Calculated properties

HSE06 gives HfO₂ (polar orthorhombic Pca2₁) doped with Ag on 6.25% of the cation sublattice and charge-balanced by vacancies on 4.69% of O sites (zero stress, single Hf₃₀Ag₂O₆₁ SQS, single domain, axis 1 ∥ long axis, axis 3 ∥ P (fluorite reference)) (remark: not checked against measurements) a piezoelectric constant d33,f of a clamped film (along c) of -1.42 pm/V.
r²SCAN on r²SCAN+rVV10 geometries predicts that a surface Ta atom (bonded to 5 N, and to Zn and C of the adsorbate; 0.6 Å below the adsorbate-free surface's top heavy atom; one of 2 alike) beside intact adsorbed ZnEt2 on TaN(100) (cubic, clean, distorted) (adsorbed at an areal density of 0.65/nm²) (remark: the thin slab distorts; the surface is metastable, as it has a lower form) has a Bader charge of Ta (ground state) of 1.71 e and a Bader charge of Ta (with the core hole, counting its charge) of 1.20 e.
rev-vdW-DF2 gives the decomposition of surface-bound SiH₃N(CH₃)₂ to surface-bound SiH₂N(CH₃)₂ and H on Si-terminated IrSi(011) (b < a < c) bearing an Cl precoverage of 7.6 per nm² (surface cell area 1.57 nm²) (remark: this method missed its lab check on clean surfaces' barriers; it may split as it lands; the layer rearranges into a higher form than its reference, and a lower one may exist) an activation barrier from the adsorbed reactant of 0.43 eV.
r²SCAN with a full core hole predicts that an O atom (neighbours Ga at 1.85 Å (which has 4 O), Ga at 1.90 Å (5 O), In at 2.10 Å (6 O); 2.37 Å from the defect) at an O vacancy (charge +2; the missing O was bonded to 1 In and 2 Ga; nearest metals In at 2.3 Å, Ga at 2.5 Å, Ga at 2.9 Å, Ga at 3.1 Å and Ga at 3.3 Å) in a-InGaO (In:Ga = 1:5) (spectral broadening 1 eV, measured ZnO peak used as the energy calibration standard) (remark: not checked against measurements; a learned potential made the glass; includes a lasting rearrangement of the glass) has a peak cross-section of the O K-edge absorption (1st of 5 peaks) of 0.82 Mb, a peak cross-section of the O K-edge absorption (2nd of 5 peaks) of 0.80 Mb, a peak cross-section of the O K-edge absorption (3rd of 5 peaks) of 0.86 Mb, a peak cross-section of the O K-edge absorption (4th of 5 peaks) of 0.62 Mb and a peak cross-section of the O K-edge absorption (5th of 5 peaks) of 0.57 Mb.
r²SCAN molecular dynamics gives the recoil ejection of S from the surface of clean Cu(110) + 11.2 S/nm² (single trajectory, topmost S bonded to 4 Cu atoms of the slab and given 6.542 eV of kinetic energy along the outward normal, 0.72 nm² supercell, T = 0 K) a rise of the S (at 8.63 fs) of 0.53 Å, a rise of the S (at 18.4 fs) of 1.06 Å, a rise of the S (at 28.12 fs) of 1.50 Å, a rise of the S (at 42.51 fs) of 2.03 Å, a rise of the S (at 60.71 fs) of 2.56 Å and a rise of the S (at 79.16 fs) of 3.00 Å.
r2SCAN predicts that an O atom (bonded to 4 In; 3.80 Å from the defect) at an O vacancy with one H 4.1 Å away (charge +1; as H on metal; the missing O was bonded to 4 In; the metals nearest to the vacant site are In at 2.2 Å, In at 2.3 Å, In at 2.5 Å, In at 2.7 Å and Zn at 2.9 Å) in a-InZnO (In:Zn = 5:1) (remark: not checked against measurements; a learned potential made the glass; without the cell's charged background, about 0.2 eV higher per unit of positive charge; with the core hole its sign may differ) has an initial-state O 1s binding-energy shift (relative to its element's mean in the defect-free film) of 0.17 eV and an initial-state O 1s binding-energy shift (relative to the same atom without the defect) of -0.03 eV.
LAK on r²SCAN geometries gives a Ga atom (bonded to 4 O; 3.61 Å from the defect) at an O vacancy holding one H (charge -1; as H on metal; the missing O was bonded to 2 Ga and 1 Zn; nearest metals Ga at 1.7 Å, Zn at 2.0 Å, Ga at 2.5 Å, Zn at 3.0 Å and Ga at 3.1 Å) in a-GaZnO (Ga:Zn = 2:1) (remark: such values missed their lab check; a learned potential made the glass; metals trap two of the electrons; the sign means little, as η is near 1) a quadrupole coupling C_Q of ⁷¹Ga of 10.8 MHz.
G0W0@ωB97X-D3(BJ)//ωB97X-D3(BJ) gives gaseous SeHBr (name: bromohydridoselenium) (remark: not checked against measurements) a binding energy of occupied level 6 (counted from the highest, with levels of like energy grouped) of 22.0 eV and a binding energy of occupied level 7 (counted from the highest, with levels of like energy grouped) of 25.3 eV.
CCSD(T)//ωB97X-D3(BJ) gives gas-phase ligand exchange between BBr₃ and SiCl₄ to form BBr₂Cl and SiBrCl₃ (remark: not checked against measurements) a reaction enthalpy at 298 K of -2.1 kJ/mol.
r²SCAN+rVV10//rev-vdW-DF2 gives the reaction Mo(PhEt)2* → Mo(PhEt)* + PhEt* on Mo(111) (PhEt: ethylbenzene) (remark: the same calculation in rev-vdW-DF2 missed its lab check; an adsorbate's ring lies on the surface, and has nearly left its metal) an activation barrier from the adsorbed reactant of 0.21 eV.
rev-vdW-DF2 predicts that the band of the skeletal bend at Mo bonded to four F and three O (mixed with the Mo-F stretch of F bonded to Hf and Mo; skeletal bend at Hf bonded to two F and six O; one mode per cell) at the reacting site after the step O-MoF5* + H2O → O-MoF4(OH)* + HF (earlier: MoF6 binds at O-H and loses F as HF) on hydroxylated m-HfO₂(-111) with 2.3 terminal and 2.3 bridging OH groups per nm² (cell area 1.3 nm²) (remark: not checked against measurements; other bonds also changed, which the equation doesn't show; the product may have lower forms; less sure, as it couples to atoms that were held) has an infrared intensity (per cell, field normal to the surface) of 0.8 km/mol.
r2SCAN gives the recoil ejection of I from the surface of Si(100)(2×1) with H–Si–Si–H dimers after replacement of H by I to a coverage of 5.1 × 10¹⁴ atoms/cm² (outermost I coordinated to 1 Si of the surface, kicked straight out along the normal, lateral cell area 1.18 nm², 0 K) (remark: Bader's method divides the host's own bonds unreliably) a mean Bader charge of the Si bonded to it (before the kick) of 0.51 e.
PBEsol ΔSCF on r²SCAN+rVV10 geometries predicts that a Ta atom (in C8H24N4Ta; bonded to 4 N, and to 2 O of the surface) of the adsorbed product of the step O-H* + Ta(NMe2)5 → O-Ta(NMe2)4* + HNMe2 on hydroxylated w-ZnO(0001) with a bridging OH coverage of 5.6 nm⁻² (adsorbed at an areal density of 0.92/nm²) (remark: its lab check passed, but had no case like this; the slab has an unscreened polarization field; the slab's own field lowers the top's lines by roughly 0.2 eV against the substrate's; its calibration, in a metal, may not carry over; the product may have lower forms; less sure for a transition metal in a compound) has a core-level Ta 4f7/2 binding energy (from the vacuum level of the adsorbate-free surface, calibrated to one measured line) of 27.13 eV.
r2SCAN gives an O vacancy near the interface of Hf₀.₅Zr₀.₅O₂/SiO₂ on the (001) surface of Si (4.6 Å into the amorphous Hf0.5Zr0.5O2 from interface 2, the first interface of SiO2 with Hf0.5Zr0.5O2, at a site bonded to 2 Hf + 1 Zr) (remark: one site in one model; shallow levels aren't counted; a lower structure may be missing) a stable charge across the gap of Si of 2 e.
r²SCAN-D4/SMD//B3LYP-D4 with no outer waters and a literature proton hydration energy gives the electrode reaction [TiCl(OH)(H₂O)₄]²⁺ + e⁻ → [TiCl(OH)(H₂O)₄]⁺ (aq) (remark: the same calculation in ωB97M-V/SMD missed its lab check; the method's mean absolute error on like measurements is 0.26 V) a standard reduction potential vs SHE of 0.29 V.
LAK on r²SCAN geometries gives an In atom (bonded to 5 O; 3.96 Å from the defect) at an O vacancy with one H 3.7 Å away (charge -1; as H on metal; the missing O was bonded to 1 In and 2 Ga; the metals nearest to the vacant site are In at 1.5 Å, In at 2.0 Å, In at 2.4 Å, In at 3.3 Å and Ga at 3.3 Å) in a-InGaO (In:Ga = 1:1) (remark: such values missed their lab check, which had only other elements; a learned potential made the glass; it may ionize in a larger cell; metals trap two of the electrons, and in HSE06 such forms are almost never as stable as charge +1; the sign means little, as η is near 1) a quadrupole coupling C_Q of ¹¹⁵In of 317 MHz.